cobalt nickel platinum silicide (Co₂Ni₃PtSi₆) in Pm by rSCAN (remark: doubtful: it includes the strain energy of another functional's geometry) => mixing enthalpy with respect to P21/m CoNi₂Si₃ and P21/m CoPt₂Si₃ 13.43 meV atom⁻¹